{"compound": "trigonal ScAlN₂", "space_group": "P3m1", "system": "-0.75% strain applied along the [112̄0] axis", "method": "GW (G0W0 from r²SCAN)", "computed energy band gap [eV]": 4.5}
{"compound": "rhombohedral LuGaAl₂S₆", "space_group": "R3m", "method": "DFT (LDA)", "enthalpy of formation [eV atom⁻¹]": -1.3}
{"compound": "monoclinic Cs₃KAu₂AsP", "space_group": "Pm", "method": "DFT-PBEsol", "polycrystalline longitudinal sound velocity [km/s]": 2.193, "shear sound speed (polycrystalline) [km/s]": 1.086, "elastic-constant Debye temperature TD [K]": 113.2}
{"compound": "rhombohedral KBa₂InBr₆", "space_group": "R3", "method": "rMS-RPBEl", "enthalpy of formation [eV atom⁻¹]": -1.8}
{"compound": "cubic Y₂PtAg", "space_group": "Fm3̄m", "method": "DFT-PBEsol", "single-crystal elastic constant C44 [GPa]": 36.73, "polycrystalline Poisson's ratio ν (Hill average)": 0.347, "polycrystalline longitudinal sound velocity [km/s]": 3.941, "shear sound speed (polycrystalline) [km/s]": 1.906, "elastic-constant Debye temperature TD [K]": 229.3}
{"compound": "tetragonal Zr₄TeSe₃", "space_group": "I4mm", "method": "DFT-r2SCAN", "ρ_calc [g/cm³]": 6.593, "mean nearest-neighbour distance [Å]": 2.776, "a [Å]": 5.184, "c [Å]": 13.67, "average bond length from Se to its 6 closest atoms [Å]": 2.922, "average bond length from Te to its 6 closest atoms [Å]": 3.080}
{"compound": "RbBrCl2", "space_group": "R-3m", "measured": "RbBrCl2 (phase not stated): formation enthalpy = -116.2 kcal/mol, or -1.26 eV/atom (298 K)", "method": "DFT-HSE06", "enthalpy of formation [eV atom⁻¹]": -1.1}
{"compound": "hexagonal molybdic oxide", "space_group": "P6₃", "system": "-2.4% equibiaxial strain in (101̄0)", "measured": "unstrained MoO3 (Pnma): density = 4.7 g/cm³ (298 K)", "method": "DFT-r2SCAN", "c [Å]": 4.518, "ρ_calc [g/cm³]": 5.066, "mean nearest-neighbour distance [Å]": 1.759, "minimum first-shell distance around Mo [Å]": 1.755, "longest center-to-vertex distance in the Mo coordination polyhedron [Å]": 1.765, "ε⊥ (normal to the (101̄0) plane) [%]": 1.400}
{"compound": "triclinic Zn₂SnSiAs₃P", "space_group": "P1", "method": "HISS+SOC", "volume [Å³/atom]": 22}
{"compound": "MgGa2GeN4", "space_group": "I-42m", "system": "-1.5% uniaxial strain along [001], other dimensions held", "method": "DFT-r2SCAN", "lowest zone-center optical phonon frequency (negative if imaginary) [cm-1]": 210.0}
{"compound": "InGeS3", "space_group": "P-31m", "method": "rVV10", "single-crystal elastic constant C13 [GPa]": 11.32, "single-crystal elastic constant C33 [GPa]": 36.47, "single-crystal elastic constant C44 [GPa]": 6.44, "polycrystalline Poisson's ratio ν (Hill average)": 0.289}
{"compound": "rhombohedral V₄Nb", "space_group": "R3̄m", "system": "12 GPa", "method": "BEEF-vdW", "electronic density of states near the Fermi level (within about 0.2 eV) [states/eV per atom]": 1.646}
{"compound": "tetragonal Sr₃Sc₂O₅S", "space_group": "P4/mmm", "system": "+1.5% equibiaxial strain in (001)", "method": "M08-HX", "computed minimum direct band gap [eV]": 6.791}
{"compound": "triclinic Mg₂ZnCd₃O₆", "space_group": "P1", "method": "DFT-r2SCAN", "volume [Å³/atom]": 14}
{"compound": "hexagonal BaNi₃Ag₂", "space_group": "P6/mmm", "system": "in the BaPt₃Ag₂ lattice", "method": "DFT-PBEsol", "net spin moment [μB per atom]": 0.0}
{"compound": "tetragonal Hf₂MoIn", "space_group": "P4/mmm", "system": "2 GPa", "method": "r²SCAN-L", "volume [Å³/atom]": 20}